Simulation summary

At the r2SCAN level, a complex of S at a substitutional site and Te at a substitutional site in Si (lowest formation energy configuration for each q) shows a relaxation volume in charge state 0 of 10.4 Å^3, a rate of change of formation energy with (001) in-plane biaxial tensile strain at charge 0 of -80 meV/%, a strain derivative of the defect formation energy for uniaxial stress along [110] (tensile strain positive), charge state 0, minimum over defect orientations of -51 meV/% and a rate of change of the formation energy with uniaxial-stress tensile strain along [110], q = 0, highest value over orientations of -24 meV/%.

At the r2SCAN+rVV10 level, the reaction Si-F + H2S → Si-SH + HF of one molecule with one Si-F bond in fluorinated silica glass (SiOF) at 7 at.% F (simulated as Si36F8O68) (at one 1.58 Å bond picked as typical, with the attacked Si bonded to F at 1.58, O at 1.60, O at 1.60 and O at 1.62 Å, and the leaving F to 1 Si, in the product) (remark: the glass is a bond-switching model) shows a Bader charge on Si at the site of attack of 3.13 e and an atoms-in-molecules (AIM) net charge of the molecule's sulfur of -0.65 e.

At the HSE06-D3(BJ)//r2SCAN+rVV10 with a ωB97M-V cluster correction level, the etch step (*Ge)3Ge(CH3) + H2O(g) → (*Ge)2Ge(CH3)(OH) + *GeH (H2O breaking the Ge-Ge back bond) on Ge(111), with one H on each top Ge atom (1.25 nm² cell) (remark: not checked against measurements) shows an E_ads of the reactant (negative if bound) of -0.11 eV and an E_rxn (product minus isolated reactants) of 0.99 eV.

According to r2SCAN, a Ga atom (with a share of the trapped electrons; neighbours O at 1.94, 1.97 and 2.03 Å; nearest metal In at 2.80 Å; 4.64 Å from the defect) at interstitial H (charge -1; as a hydroxyl; nearest metals Zn at 2.4 Å, Zn at 2.5 Å, In at 2.6 Å, Ga at 2.9 Å and Ga at 3.3 Å) in non-crystalline In–Ga–Zn oxide with [In]:[Ga]:[Zn] = 2:3:1 (remark: such values missed their lab check; a learned potential made the glass; metals trap two of the electrons, and in HSE06 such forms are almost never as stable as charge +1; includes a lasting rearrangement of the glass) has a gallium-71 quadrupolar coupling C_Q of -18.4 MHz and a quadrupole asymmetry parameter η of 0.79.

According to LAK on r2SCAN geometries, an In atom (with a share of the trapped electrons; neighbours O at 2.08, 2.09 and 2.28 Å; nearest metal Zn at 2.60 Å; 2.93 Å from the defect) at interstitial H (charge -1; as a hydroxyl; nearest metals Zn at 2.4 Å, In at 2.8 Å, In at 2.9 Å, In at 3.0 Å and In at 3.1 Å) in amorphous InZnO_x (In/Zn = 2/1) (remark: such values missed their lab check, which had only other elements; a learned potential made the glass; metals trap two of the electrons, and in HSE06 such forms are almost never as stable as charge +1; the sign means little, as η is near 1) has a C_Q (e²qQ/h) of ¹¹⁵In of 359 MHz and a quadrupole asymmetry parameter η of 0.91.

At the r2SCAN-D4/SMD//B3LYP-D4 with no outer waters level, the aqueous conversion of [Mo(HPO4)(H2O)5]⁺ (octahedral, quartet, ligand bound by 1 phosphoryl O, protonated at phosphoryl O) to [Mo(HPO4)(H2O)4]⁺ (octahedral, quartet, ligand bound by 2 phosphoryl O, protonated at phosphoryl O) (balanced by liquid water; ligand, in any protonation state: phosphate) (remark: not checked against measurements) shows a standard-state Gibbs free energy change (25 °C) of 16.1 kJ/mol.

At the ωB97M-V with measured sublimation enthalpies level, the reaction Rh(C2H4)2(acac)(g) + 47/6 O3(g) → Rh(s) + 9 CO2(g) + 15/2 H2O(g) (acac: acetylacetonate) (remark: this method missed its lab check) shows an enthalpy of reaction at 298 K of -66.80 eV.

According to ωB97M-V/C-PCM//B3LYP-D4 with no outer waters and a literature proton hydration energy, the acid dissociation [La(C4H4O6)(H2O)7]⁺(aq) ⇌ [La(C4H3O6)(H2O)6](aq) + H2O + H⁺(aq) (ligand, in any protonation state: L-tartrate) (remark: the same calculation in ωB97M-V/SMD missed its lab check) has a −log K_a at 25 °C of 9.5.

According to PBEsol + Landauer transport, the bcc Mo Σ3(110) twist GB with Zn solute (Mo-site substitution, solute areal density 4.75 nm⁻²) (remark: the same calculation in r2SCAN missed its lab check on pure metals' clean boundaries; may not be converged) has an increase in resistance-area product over the clean boundary of 0.279 fΩ m², a specific resistance of 1.02 fΩ m², a mean electron reflection probability of 55.0 % and a Landauer conductance per unit cross-sectional area of 0.5390 ×10¹⁵ S/m².

At the LAK on r2SCAN geometries level, orthorhombic Pmc2₁ MgZnO2 with Ga at 2.6×10²¹ cm⁻³ on 12.5% of Mg sites (long-range-ordered alloy, regularly spaced neutral dopants, constrained to the pristine r2SCAN cell, no SO coupling) (remark: the same calculation in HSE06 missed its lab check) shows a calculated carrier-induced bandgap shift at matched electron density (undoped host, uniform neutralising background) of -0.029 eV, a shift of the absorption edge to higher energy in the dopant-free host with the same number of extra electrons in jellium of 1.556 eV, an optical effective mass m*_opt of the dopant-free host with as many extra electrons and a uniform neutralizing background of 0.595 m_e and an unscreened ħω_p (undoped host, same electron count, jellium background) of 2.48 eV.

At the RPBE level, Mn at the Ir(111)/TaN(0001) coincidence interface with N-terminated WC-type TaN (one solute atom per 1.02 nm², with TaN strained 2.7% and 2.7% to fit a 16:13 surface-cell match at 13.9° rotation) (remark: the same calculation in r2SCAN missed its lab check; an idealized interface, with no sites tried inside the TaN; the fracture surfaces are metastable) shows a Rice-Wang strengthening energy per solute atom (positive = strengthening, negative = embrittling), solute remaining on the TaN surface of 0.39 eV.

According to LDA on r2SCAN+rVV10 geometries, a wurtzite Al0.67Sc0.33N(0001) capacitor with short-circuited Mo(110) electrodes (8 cation planes thick, ordered alloy with zigzag chains of the rarer cation, bcc Mo strained to fit the film, abrupt single-domain model, with Pt in place of the metal of the electrode's first plane at its top interface, polarized away from the top interface) (remark: the same calculation in HSE06 missed its lab check; an electrode reconstructed) has an n-type SBH (polarization away from the interface) of 1.51 eV, an E_C − E_F at the interface that the polarisation points towards of 1.01 eV, a hole Schottky barrier height with polarization pointing away from the interface of 1.11 eV and a hole barrier height for polarization directed toward the interface of 1.61 eV.

At the PBE0-D3(BJ)//ωB97X-D3(BJ) level, the gas-phase oxidative addition Rh(EtCp) + PH3 → RhH(EtCp)(PH2) (remark: the same calculation in ωB97M-V missed its lab check on activation energies) shows a ΔH_TS (T = 298 K, triplet, step 2/2, rel. to separated reactants) of -132.3 kJ/mol.

At the r2SCAN level, Cl_O in amorphous In-Ga-Zn-O (In:Ga:Zn = 4:2:3) (in place of an O atom that had three In neighbors at 2.05, 2.10 and 2.11 Å, Fermi level at the bottom of the conduction band, with 1/2 Cl2 and 1/2 O2 as references) (remark: a learned potential made the glass; not checked against measurements; one site in one model; includes a lasting rearrangement of the glass) shows an E^f (q = +1) of 1.05 eV.

According to G0W0@ωB97X-D3(BJ)//ωB97X-D3(BJ), gaseous AlCl(NEt2) (name: chloro(diethylamido)aluminium) (remark: not checked against measurements) has an ionisation energy of occupied level 1, counted from the highest, degenerate levels grouped of 8.2 eV, an ionisation energy of occupied level 2, counted from the highest, degenerate levels grouped of 8.7 eV, an ionisation energy of occupied level 3, counted from the highest, degenerate levels grouped of 11.6 eV, an ionisation energy of occupied level 4, counted from the highest, degenerate levels grouped of 11.8 eV, an ionisation energy of occupied level 5, counted from the highest, degenerate levels grouped of 11.8 eV and an ionisation energy of occupied level 6, counted from the highest, degenerate levels grouped of 12.0 eV.

At the ωB97M-V//ωB97X-D3(BJ) level, the addition channel of the gas-phase RuO4 + GeH4 reaction leading to RuO2(GeH3O)(OH) (remark: not checked against measurements) shows an enthalpy change from reactants to products at 298 K of -303.6 kJ/mol, a ΔG_rxn (100 °C, 1 bar) of -263.2 kJ/mol, a ΔG_rxn (200 °C, 1 bar) of -251.7 kJ/mol, a ΔG_rxn (300 °C, 1 bar) of -240.4 kJ/mol and a ΔG_rxn (400 °C, 1 bar) of -229.1 kJ/mol.

According to a mean-field microkinetic model on rev-vdW-DF2 (worse than guessing on published processes), thermal ALD of NiSi on Ni/Si-terminated NiSi(111) from Ni(Me-amd)2, then SiH3CH3 (doses: 10 Pa for 2 s then 100 Pa for 10 s, with 5 s purges, Me-amd: N,N'-dimethylacetamidinate) (remark: this model missed its lab check; growth from the precursor alone may be false; the precursor already loosens a ligand as it lands; the model has no sink for the precursor's carbon, so any that stays limits growth; by-products leave only because the model's crowding weakens their binding; unlimited, CVD-like growth from an endless supply of gas, off the film's composition, with solid C favoured; not yet steady) has a net growth per cycle (GPC) of Ni at 300 °C of 24 atoms/nm² and a net growth per cycle (GPC) of Si at 300 °C of 0.45 atoms/nm².

At the transition-state theory on r2SCAN+rVV10 level, a single iron adatom at a close-packed step of Ir(100) (remark: this method missed its lab check on barriers) shows a jump rate per path over the step edge to the lower terrace at 25 °C of 4.2e-11 s⁻¹, a jump rate per path over the step edge to the lower terrace at 100 °C of 1.8e-06 s⁻¹, a jump rate per path over the step edge to the lower terrace at 250 °C of 0.33 s⁻¹ and a jump rate per path over the step edge to the lower terrace at 400 °C of 280 s⁻¹.

According to transition-state theory on PBEsol, an isolated Ni adatom on Pt(111) under 3% biaxial tensile strain (remark: not checked against measurements) has a surface-diffusion hop rate per path, lowest-barrier direction, 25 °C of 3.8e+07 s⁻¹, a surface-diffusion hop rate per path, lowest-barrier direction, 100 °C of 3.9e+08 s⁻¹, a surface-diffusion hop rate per path, lowest-barrier direction, 250 °C of 5.6e+09 s⁻¹ and a surface-diffusion hop rate per path, lowest-barrier direction, 400 °C of 2.4e+10 s⁻¹.

At the RPBE on rescaled r2SCAN geometries level, a freestanding 3.02-nm-thick (0001)-oriented thin film of MoP in P-6m2 (19 atomic layers, Mo-terminated on both sides, ordered F adlayer of 5.5 atoms/nm² on the top surface, T = 300 K, transport along [11-20]) (remark: not checked against measurements) shows a width-normalized ballistic conductance at ΔE_F = -0.2 eV of 21.0 G₀/nm, a width-normalized ballistic conductance at ΔE_F = -0.1 eV of 21.3 G₀/nm, a width-normalized ballistic conductance at ΔE_F = +0.1 eV of 20.6 G₀/nm and a width-normalized ballistic conductance at ΔE_F = +0.2 eV of 20.5 G₀/nm.

According to optB88-vdW on rev-vdW-DF2 geometries, an ordered monolayer of the sulfonic acid C8H18O3S (R-SO3H → RSO3* + H*, R = octyl, H* on a surface anion) on adsorbate-free rutile-type SnO2(110) (4.66 molecules/nm², 2 per cell) (remark: not checked against measurements; sensitive to the slab's thickness; not every molecule is bonded to the surface) has a grafting energy per molecule from the vapour onto the ungrafted surface (favourable when negative) of -3.05 eV.

At the HSE06 band edges on the r2SCAN+rVV10 line-up level, a shorted capacitor of wurtzite AlN (0001) between Ru(0001) electrodes (8 cation planes thick, hcp Ru strained to fit the film, abrupt single-domain model, with 1/3 H added for each outermost cation at its top interface, polarized toward the top interface) (remark: this method missed its lab check) shows an n-type SBH (polarization away from the interface) of 3.09 eV, an E_C − E_F at the interface that the polarisation points towards of 3.20 eV, a hole Schottky barrier height with polarization pointing away from the interface of 2.58 eV and a hole barrier height for polarization directed toward the interface of 2.47 eV.

At the r2SCAN level, an O atom (bonded to 3 In and 1 Ga; 3.10 Å from the defect) at an O vacancy (charge 0; the missing O was bonded to 2 In and 2 Ga; nearest metals Ga at 1.5 Å, Ga at 1.7 Å, In at 2.5 Å, In at 2.7 Å and In at 3.6 Å) in amorphous InGaO_x (In/Ga = 3/1) (remark: not checked against measurements; a learned potential made the glass; with the core hole its sign may differ) shows an O 1s binding energy shift without final-state effects, relative to the O average in the defect-free film of -0.24 eV and an initial-state contribution to the O 1s binding energy shift, referenced to the same atom with no defect present of -0.16 eV.

According to LAK ΔSCF on r2SCAN geometries, an added O atom (bonded to 6 W at 1.96 to 2.68 Å; 3.6 Å into the electrode from the electrode's outer plane) at interstitial O (3.6 Å into the electrode from the electrode's outer plane) in a stack of amorphous SiO2 sandwiched between W(110) electrodes with 1.8 additional O atoms/nm² (remark: atoms' shifts narrowly missed their lab check; one small model of the interface; the stack has a lower, rebuilt form; the shift's zero is unsure by a few tenths of an eV; includes this model's interface dipole) has an O 1s XPS chemical shift from the mean binding energy 3–5.5 Å from the metal electrode in defect-free amorphous SiO2 of -0.82 eV.